crystal, case, theory, remark, result
amorphous HfO2 with 6.7 F per nm², "reaction [C2H6N]* + MoO2Cl2 → Cl* + [C2H6N]MoO2Cl at a full inhibitor layer of (dimethylamino)trimethylsilane (bound by SiMe3(NMe2) + F* → C2H6N* + SiC3H9F; 2.5 per nm²), less one molecule per cell,, 1.19 nm² cell, gas at 10 Pa", transition-state theory on HSE06-D3(BJ)//r2SCAN+rVV10, not checked against measurements; one patch of a glass that a learned potential made; the slab has a lower form; with estimated vibrations, "log k (base 10, k in s⁻¹) for the surface reaction from the adsorbed state at 400 °C -3.7"
clean W(110) surface, "H2 adsorbed on a full inhibitor layer of butyl(dimethylamino)dimethylsilane (bound by SiMe2(nBu)(NMe2) → SiC8H20N* + ½ H2; 2.0 per nm²), 1.48 nm² periodic slab model", transition-state theory on r2SCAN+rVV10, this method missed its lab check on layers' densities and losses, log10 of the pre-exponential factor for molecular desorption in s⁻¹ at 250 °C 11.1; log10(k_des/s⁻¹) for molecular desorption at 150 °C 11.4; log10(k_des/s⁻¹) for molecular desorption at 250 °C 11.4; log10(k_des/s⁻¹) for molecular desorption at 350 °C 11.3; log10(k_des/s⁻¹) for molecular desorption at 450 °C 11.3
"methylated amorphous SiO2 (a model of SiOCH), with 2.8 Si-CH3 and 1.4 OH per nm², carrying the product of O-H* + Mo(PhEt)2 → O-Mo(PhEt)(PhEt·H)*", "H2 adsorbed, 1.45 nm² periodic slab model", transition-state theory on HSE06-D3(BJ)//r2SCAN+rVV10, not checked against measurements; one patch of a glass that a learned potential made; the precursor's own reaction is doubtful; the slab may have a lower form, log10(k_des/s⁻¹) for molecular desorption at 150 °C 12.9; log10(k_des/s⁻¹) for molecular desorption at 250 °C 12.9; log10(k_des/s⁻¹) for molecular desorption at 350 °C 12.9; log10(k_des/s⁻¹) for molecular desorption at 450 °C 12.9
clean Cu(111) surface, "reaction CoCp(CO)2 → Co(C5H5)(CO)* + CO* (CoCp(CO)2 = dicarbonyl(cyclopentadienyl)cobalt) at a full inhibitor layer of aniline (bound by aniline → C6H6N* + ½ H2; 5.4 per nm²), 1.48 nm² slab cell, gas phase at 10 Pa", transition-state theory on rev-vdW-DF2//r2SCAN+rVV10, "not checked against measurements; a surface atom is drawn up, over an unknown barrier; from a constrained structure, not a true saddle; the final products' energy is unknown; with estimated vibrations", "lg(r_net / s⁻¹) per site, competing pathways excluded, T = 150 °C -35.1; lg(r_net / s⁻¹) per site, competing pathways excluded, T = 250 °C -28.6; lg(r_net / s⁻¹) per site, competing pathways excluded, T = 350 °C -24.1"
bare TiN(100), "reaction Cu(dmap)2 → C10H23CuN2O2* + H* (by C-H scission, with the H going to the surface's N; Cu(dmap)2 = bis(1-dimethylamino-2-propoxo)copper), 1.78 nm² cell", r2SCAN+rVV10, this method missed its lab check on barriers; the adsorbed molecule has a nearly broken bond, reaction barrier from the adsorbed state 1.39 eV
bare Ru(0001), "reaction Ta(NMe2)5 → Ta(NMe2)4* + NMe2* (Ta(NMe2)5 = pentakis(dimethylamido)tantalum) at a full inhibitor layer of bis(dimethylamino)dimethylsilane (bound by SiMe2(NMe2)2 → SiC6H17N2* + ½ H2; 1.9 per nm²), less one molecule per cell,, 1.57 nm² cell, gas at 10 Pa", transition-state theory on r2SCAN+rVV10, "not checked against measurements; from a constrained structure, not a true saddle; the inhibitors move aside, over an unknown barrier; the top may be a constrained point on the way into the layer; with estimated vibrations", "log k (base 10, k in s⁻¹) for the surface reaction from the adsorbed state at 250 °C -4.2"
OH-covered wurtzite CoO(0001) (5.7 bridging OH/nm²) as a model for the native oxide on Co, "reaction C4H9S* + H2O → BuSH + OH* at a full inhibitor layer of butanethiol (bound by BuSH + OH* → C4H9S* + H2O; 5.7 per nm²), 1.40 nm² slab cell, gas phase at 10 Pa", transition-state theory on rev-vdW-DF2//r2SCAN+rVV10, "r2SCAN+rVV10 missed its lab check on layers' densities and losses; includes a rearrangement of the surface; may be too slow, as its settled product isn't used; this method nearly closes the oxide's gap", "kB T² d ln k/dT for the reaction from the adsorbed state at 250 °C 0.16 eV; log k (base 10, k in s⁻¹) for the surface reaction from the adsorbed state at 250 °C 11.4"